First-principles data

compound	symmetry	case	theory	remark	result
CaGaSn	P63/mmc	wavelength: 300, thickness: 10	PBEsol	-	smallest principal value of ħω_p 1.88 eV; reflectivity R(λ = 300 nm) 59 %; plasmonic FOM (−Re ε/Im ε) at 300 nm 0.66; lightness index L* 83; a* 0.00; yellowness (b*) 2
Ho2ZnTiO6	Pmc21	-	r2SCAN	4f moments left out	net magnetization 0.00 μB per atom